DFT results

According to HSE06, an As dangling bond (backed by one As, one Ga and one In) with added OH near the interface of Al2O3 on As-terminated In0.5Ga0.5As(001) (0.9 Å into the In0.5Ga0.5As from interface 1, the upper As-terminated (001) face of In0.5Ga0.5As against Al2O3) (remark: one site in one model; the site was built around H, so may be tight; a lower structure may be missing; the passivant doesn't stay bonded at the defect; the defect moves or rebonds away from this site; not checked against measurements) has a passivation reaction energy (negative if exothermic) exchanging atoms with O2 molecules and H2 molecules (Fermi level at mid-gap of In0.5Ga0.5As) of -3.34 eV and a passivation reaction energy (negative if exothermic) from H2O, releasing 1/2 H2 (Fermi level at mid-gap of In0.5Ga0.5As) of -0.72 eV.
According to HSE06, a Si dangling bond (backed by two Ge and one O) with added OH near the interface of HfO2/SiO2 on Si0.75Ge0.25(001) strained to Si (0.4 Å into the Si0.75Ge0.25 from interface 4, the lower (001) face of Si0.75Ge0.25 against SiO2) (remark: one site in one model; the site was built around H, so may be tight; a lower structure may be missing; not checked against measurements) has a passivation reaction energy (negative if exothermic) exchanging atoms with O2 molecules and H2 molecules (Fermi level at mid-gap of Si0.75Ge0.25) of -4.81 eV and a passivation reaction energy (negative if exothermic) from H2O, releasing 1/2 H2 (Fermi level at mid-gap of Si0.75Ge0.25) of -2.19 eV.
At the r²SCAN level, a Si dangling bond (backed by two Si and one Ge, a model of the Pb1 centre) with added OH near the interface of SiO$_{2}$ on strained Si$_{0.75}$Ge$_{0.25}$(001), lattice-matched in-plane to Si (1.0 Å deep in Si$_{0.75}$Ge$_{0.25}$, measured from interface 1) (remark: one site in one model; the site was built around H, so may be tight; a lower structure may be missing; not checked against measurements) shows a passivation reaction energy (negative if exothermic) exchanging atoms with O2 molecules and H2 molecules (Fermi level at mid-gap of Si0.75Ge0.25) of -3.86 eV and a passivation reaction energy (negative if exothermic) from H2O, releasing 1/2 H2 (Fermi level at mid-gap of Si0.75Ge0.25) of -1.38 eV.
According to HSE06, a Ga dangling bond (backed by three N) with added OH near the interface of Al2SiO5 on GaN(0001) (at a depth of 0.8 Å in GaN, measured from interface 1 between its Ga face (0001) and Al$_{2}$SiO$_{5}$) (remark: one site in one model; the site was built around H, so may be tight; a lower structure may be missing; the passivant also bonds to other atoms; not checked against measurements) has a passivation reaction energy (negative if exothermic) exchanging atoms with O2 molecules and H2 molecules (Fermi level at mid-gap of GaN) of -2.47 eV and a passivation reaction energy (negative if exothermic) from H2O, releasing 1/2 H2 (Fermi level at mid-gap of GaN) of 0.14 eV.
At the HSE06 level, an In dangling bond (backed by two As and one O) with added OH near the interface of HfO2 on In-terminated InAs(001) (0.2 Å into the InAs from interface 1, the upper cation-terminated (001) face of InAs against HfO2) (remark: one site in one model; the site was built around H, so may be tight; a lower structure may be missing; the passivant also bonds to other atoms; a nearby site is lower; a lower state of another sort isn't counted; not checked against measurements) shows a passivation reaction energy (negative if exothermic) exchanging atoms with O2 molecules and H2 molecules (Fermi level at mid-gap of InAs) of -2.52 eV and a passivation reaction energy (negative if exothermic) from H2O, releasing 1/2 H2 (Fermi level at mid-gap of InAs) of 0.09 eV.
At the HSE06 level, a Si dangling bond (backed by three O) with added OH near the interface of SiO2 on Si(110) (4.3 Å deep in a-SiO$_{2}$, measured from interface 2) (remark: one site in one model; the site was built around H, so may be tight; a lower structure may be missing; not checked against measurements) shows a passivation reaction energy (negative if exothermic) exchanging atoms with O2 molecules and H2 molecules (Fermi level at mid-gap of Si) of -5.27 eV and a passivation reaction energy (negative if exothermic) from H2O, releasing 1/2 H2 (Fermi level at mid-gap of Si) of -2.65 eV.
At the r²SCAN level, a Si dangling bond (backed by two N and one O) with added OH near the interface of Si4O5N2 on Si(001) (1.9 Å deep in a-Si$_{4}$O$_{5}$N$_{2}$, measured from interface 1) (remark: one site in one model; the site was built around H, so may be tight; a lower structure may be missing; not checked against measurements) shows a passivation reaction energy (negative if exothermic) exchanging atoms with O2 molecules and H2 molecules (Fermi level at mid-gap of Si) of -4.90 eV and a passivation reaction energy (negative if exothermic) from H2O, releasing 1/2 H2 (Fermi level at mid-gap of Si) of -2.42 eV.
According to HSE06, a Si dangling bond (backed by three Si) with added OH near the interface of Al2O3 on Si(001) (top interface Al$_{2}$O$_{3}$/Si(001), no. 1, 0.9 Å on the Si side) (remark: one site in one model; the site was built around H, so may be tight; a lower structure may be missing; the passivant also bonds to other atoms; not checked against measurements) has a passivation reaction energy (negative if exothermic) exchanging atoms with O2 molecules and H2 molecules (Fermi level at mid-gap of Si) of -4.13 eV and a passivation reaction energy (negative if exothermic) from H2O, releasing 1/2 H2 (Fermi level at mid-gap of Si) of -1.51 eV.